crystal	space group	system	method	substitution energy [eV]
VP2O7	P21	Nb substituting for V, 1 in 4	HSE06	-1.64